According to DD-PBE0 on HSE06 geometries, a nitrogen-for-oxygen substitution complexed with a hafnium-for-zirconium substitution (NO–HfZr) in monoclinic zirconium oxide (charge +2, spin 1/2, on the O site with 3 Zr at a mean 2.09 Å, about C1 symmetry, nucleus: Zr with 7 O at 2.07 to 2.31 Å, 3.15 Å from the atom with the most spin) (remark: the isotropic part is numerically unsure by about 3 MHz; the isotropic part lacks core polarization) has an isotropic hyperfine parameter a for zirconium-91 of -12.8 MHz.